Computed values

Task: estimate the SevenNet-0 (machine-learned potential) result for NaPb2Se6I (Fm-3m).
Answer: wavenumber of the lowest-lying optical phonon at the Brillouin zone centre (negative if imaginary) -95.38 cm^-1